DFT results

| formula | symmetry | case | method | remark | result |
|---|---|---|---|---|---|
| Cu2MgGeSe4 | Pmn2_1 | - | r2SCAN+rVV10 | - | electron effective mass for density of states calculations 0.13 m₀; electron effective mass in the lightest direction 0.13 m₀; electron effective mass in the heaviest direction 0.15 m₀; splitting between the lowest and next conduction bands at the conduction band minimum 0.58 eV; hole DOS mass 1.05 m₀; minimum eigenvalue of the hole effective-mass tensor 0.34 m₀ |
| Cs2Rb2MoO5 | C2 | - | DFT (r2SCAN) | - | density ρ 4.58 g/cm3; ΔE vs. competing phases 24 meV per atom; cohesive energy 4.23 eV atom⁻¹ |
| Mg3SbCl3 | Pm-3m | - | hybrid DFT (HSE06) | - | theoretical Eg^dir 2.58 eV |
| ScSI | Pmmn | - | an independent-particle absorption spectrum (r2SCAN+D4, shifted to HSE06's gap) | - | ε∞ (IPA) 5.46; long-wavelength birefringence in the independent-particle approximation 0.140; static refractive index in the independent-particle approximation 2.34; Abbe number 8.5; theoretical offset of the absorption edge above Eg 0.19 eV |
| KBaScH6 | P-6 | - | r2SCAN+rVV10 | - | formation energy from the elements -0.53 eV atom⁻¹ |
| ZnCrO4 (zinc chromate(VI)) | Cmcm | - | an optimally tuned hybrid with spin-orbit coupling | - | theoretical band-gap energy 3.74 eV |
| AgMo6S8 | R-3 | - | DFT (r2SCAN) | - | magnetic moment 0.00 Bohr magnetons per atom |
| Mg2IrH3 | Cmmm | - | DFT (r2SCAN) | - | formation energy from the elements -0.39 eV atom⁻¹ |
| CuSe (copper monoselenide) | F-43m | - | PBEsol, Reuss's bound at 300 K | - | Reuss lower bound on the bulk modulus at T = 300 K from GGA-PBEsol 79 GPa |
| BiCuTe2 | P3m1 | - | DFT-PBE | - | density ρ 7.24 g/cm3; ΔE vs. competing phases 33 meV per atom; cohesive energy 2.85 eV atom⁻¹ |
| CaAsO2Cl | P2_1/m | - | DFT (r2SCAN) | - | formation energy from the elements -2.18 eV atom⁻¹ |
| CaInI3 | Cmcm | - | r2SCAN+rVV10, averaged at 300 K | - | mean hole effective mass mh* 1.85 m₀ |
| AgO | P42/mmc | wavelength: 633, thickness: 10 | r2SCAN, from the optical spectrum | - | ωp,intra 3.34 eV |
| ZnSe6 | C2 | gap: HSE06, wavelength: 589, thickness: 500 | r2SCAN+rVV10 with independent particles and HSE06's gap, where absorption reaches 1 per μm | by direct transitions alone, 0.10 eV above the indirect gap | absorption onset (α = 1 μm⁻¹) 1.96 eV |
| Ca(SCN)2 | P-421m | gap: HSE06, wavelength: 546, thickness: 500 | an independent-particle absorption spectrum (r2SCAN, shifted to HSE06's gap) | - | theoretical offset of the absorption edge above Eg 0.24 eV; spread of the absorption onset energy E_onset between polarisations 0.04 eV |
| LiSbO3 (lithium metaantimonate) | R3c | - | G0W0 from r2SCAN (with r2SCAN's spin-orbit coupling added) | - | theoretical Eg^dir (G0W0+SOC) 4.55 eV; theoretical Eg,dir − Eg (G0W0+SOC) 0.11 eV |
| LiBaAu | P-6m2 | - | DFT-PBE | - | theoretical band-gap energy 0.00 eV |
| Zn2Se7 | C2 | - | r2SCAN+rVV10 | - | density ρ 5.07 g/cm3; cohesive energy 2.77 eV atom⁻¹ |
| CuAl2AsSe2 | I-4m2 | - | DFT (r2SCAN) | - | P-wave modulus M as provided to AMSET 120 GPa; high-frequency dielectric constant ε∞ used in the AMSET calculation 7.4; relative permittivity εr (static, AMSET input) 9.4; effective polar phonon frequency in energy units 41 meV; deformation potential E_def of the valence band 1.4 eV; peak p-type ZT at 300 K with an assumed lattice thermal conductivity 0.38 |
| ordered Mg0.5Zn0.5SeO3 | P2_1/c | - | hybrid DFT (HSE06) | - | theoretical band-gap energy 5.25 eV |
| ordered K0.5Na0.5AsH2 | C2/c | - | r2SCAN+rVV10 | - | density ρ 2.48 g/cm3; ΔE vs. competing phases 31 meV per atom; cohesive energy 2.44 eV atom⁻¹ |
| SrAc2Te3 | Immm | - | r2SCAN+rVV10, from the optical spectrum | - | ωp,intra 4.08 eV |
| SrFeP | P4/nmm | - | r2SCAN+rVV10 | - | magnetic moment 0.00 Bohr magnetons per atom |
| CaPdAs | I41md | - | DFT-PBEsol | - | formation energy from the elements -0.97 eV atom⁻¹ |